{"formula": "LiCo₃Ge₂O₈", "sg": "C2/c, monoclinic", "xc": "r²SCAN+U", "largest atom-resolved magnetic moment [Bohr magnetons]": 2.99, "magnetisation μ0M [T]": 0.00, "ferromagnetic stabilization energy relative to the lowest competing magnetic order [meV per magnetic atom]": -1}
{"formula": "MoI2Cl", "sg": "Cmcm", "xc": "r²SCAN+U", "largest atom-resolved magnetic moment [Bohr magnetons]": 2.16, "magnetisation μ0M [T]": 0.00, "ferromagnetic stabilization energy relative to the lowest competing magnetic order [meV per magnetic atom]": -93.8}